First-principles data

| Crystal | Symmetry | Functional | Result |
|---|---|---|---|
| TiFe3Co4 | No. 47 | r²SCAN | ε2^inter(0.5 eV) 43; ε2^inter(0.75 eV) 27; ε2^inter(1 eV) 30; ε2^inter(1.25 eV) 30; ε2^inter(1.5 eV) 35; ε2^inter(2 eV) 27 |
| InSn2Te4 | I-42d | r2SCAN+rVV10 | ε2^inter(3 eV) 19; ε2^inter(5 eV) 7.4 |